With r²SCAN, we obtain for Th₂CoB₁₀ (space group No. 55) a Th 6d contribution to N(EF) in states per eV per Th atom of 0.22, a Th 5f contribution to N(EF) in states per eV per Th atom of 0.24, a Co 3d contribution to N(EF) in states per eV per Co atom of 0.55 and a B 2p contribution to N(EF) in states per eV per B atom of 0.079.
With r²SCAN, we obtain for Sc₂AgZn₆ (space group No. 191) a Sc 3d contribution to N(EF) in states per eV per Sc atom of 1.29, an Ag 4d contribution to N(EF) in states per eV per Ag atom of 0.038 and a Zn 3d contribution to N(EF) in states per eV per Zn atom of 0.013.
Calculations on Sc₃ZnC (space group No. 221) with r²SCAN yield a Sc 3d contribution to N(EF) in states per eV per Sc atom of 0.73, a Zn 3d contribution to N(EF) in states per eV per Zn atom of 0.016 and a C 2p contribution to N(EF) in states per eV per C atom of 0.061.
Calculations on In₇Sn₂Bi₃ (space group No. 10) with r²SCAN+rVV10 yield an In 5s contribution to N(EF) in states per eV per In atom of 0.12, an In 5p contribution to N(EF) in states per eV per In atom of 0.27, a Sn 5s contribution to N(EF) in states per eV per Sn atom of 0.060, a Sn 5p contribution to N(EF) in states per eV per Sn atom of 0.48, a Bi 6s contribution to N(EF) in states per eV per Bi atom of 0.037 and a Bi 6p contribution to N(EF) in states per eV per Bi atom of 0.44.